{"formula": "V11Fe", "sg": "Immm", "case": "(001) surface, 6.2 Å film", "xc": "PBEsol", "work function [eV]": 4.91}